Simulation summary

Within r²SCAN, Ca2Ir2O7 [I41/amd] is found to have an a of 7.202 Å and a c of 10.19 Å. Within r²SCAN, a neutral Sc-on-Y antisite (site 1 of 2) in Y2ScInN4 [Pmm2] (32-atom cell, from the pure elements) is found to have a defect formation enthalpy ΔHf of -0.26 eV. Within SCAN+rVV10, InSbTe2 [#166] (remark: doubtful: it includes the strain energy of another functional's geometry) is found to have an E_form of -0.17 eV per atom. In4La2CaSr [#166] was studied in r²SCAN+SOC, where its D(E) averaged from about 0.4 eV below to about 0.4 eV above EF equals 0.615 states/eV per atom. Within HSE, the Mg_Ca defect in HfCaN2 [#166] (1/16 substitution) is found to have an a of 3.274 Å, a c of 16.68 Å, an average nearest-neighbor distance at the 6-coordinate dopant site of 2.428 Å and a relative change in mean atomic volume of -0.714 %. AuPdTi [#107] was studied in GGA-PBEsol, where its lowest Γ-point phonon frequency excluding acoustic modes (imaginary reported as negative) equals 136.0 cm-1. the ScGdO3 (001) surface [#11] (12.0 Å thick film) was studied in GGA-PBEsol, where its net magnetic moment μ equals 1.40 μ_B/atom. the CdPb2Te3 (001) surface [#71] (13.2 Å thick film) was studied in HSE, where its ionization energy equals 4.77 eV. Within GGA-PBEsol, the Sn5Se4 (010) surface [#14] (11.4 Å thick film) is found to have a surface energy γ of 0.38 J m-2. the ZnHgMgS3 (010) surface [#44] (8.0 Å thick film) was studied in SCAN (remark: doubtful: it includes the strain energy of another functional's geometry), where its surface energy γ equals 0.46 J m-2. Within r²SCAN, the Pb_Al defect in AlZn2CuS4 [#121] (1/5 substitution) is found to have an a of 5.379 Å, a c of 10.78 Å, an average nearest-neighbor distance at the 4-coordinate dopant site of 2.661 Å and a relative change in mean atomic volume of 2.769 %. Within r²SCAN, Ga3Al2InPAs5 [#8] is found to have a mass density of 4.661 g/cm^3, a mean nearest-neighbour distance of 2.438 Å, an a of 17.59 Å, a b lattice parameter of 4.040 Å, a c of 8.073 Å and a lattice parameter β (conventional cell) of 103.3 °.